{"formula": "orthorhombic BiNS2Cl6", "sg": "Immm", "xc": "rev-vdW-DF2", "E_f [eV atom⁻¹]": -0.40}
{"formula": "La2NBi", "sg": "P4/nmm", "xc": "DFT (r2SCAN)", "E_f [eV atom⁻¹]": -1.53}
{"formula": "ZrNI", "sg": "P4/nmm", "xc": "SevenNet-0 (machine-learned potential)", "remark": "doubtful: it includes the strain energy of another functional's geometry", "E_f [eV atom⁻¹]": -1.42}
{"formula": "tetragonal Y3Rh2Au", "sg": "P4/mmm", "xc": "DFT-PBEsol", "E_f [eV atom⁻¹]": -0.82}
{"formula": "Cd8Pb", "sg": "I4/mmm", "xc": "SevenNet-l3i5 (machine-learned potential)", "E_f [eV atom⁻¹]": 0.03}
{"formula": "hexagonal SnTe2", "sg": "P6_3mc", "xc": "MS-B86bl", "remark": "doubtful: it includes the strain energy of another functional's geometry", "E_f [eV atom⁻¹]": -0.09}
{"formula": "trigonal Ni2Cu4Al9", "sg": "P-3m1", "xc": "DFT-PBEsol", "E_f [eV atom⁻¹]": -0.35}
{"formula": "tetragonal NiPtIr6", "sg": "P4/nmm", "xc": "SevenNet-0 (machine-learned potential)", "E_f [eV atom⁻¹]": 0.04}
{"formula": "rhombohedral KAgCl3", "sg": "R-3c", "xc": "hybrid DFT (HSE06)", "remark": "doubtful: it includes the strain energy of another functional's geometry", "E_f [eV atom⁻¹]": -1.04}
{"formula": "ErCr2Ga2", "sg": "I4/mmm", "xc": "DFT-PBEsol", "E_f [eV atom⁻¹]": -0.11}
{"formula": "tetragonal Ti4NiAl5", "sg": "P4/mmm", "xc": "DFT-PBEsol", "E_f [eV atom⁻¹]": -0.47}
{"formula": "trigonal CuAuNiSn2", "sg": "P3m1", "xc": "hybrid DFT (HSE06)", "remark": "doubtful: it includes the strain energy of another functional's geometry", "E_f [eV atom⁻¹]": -0.11}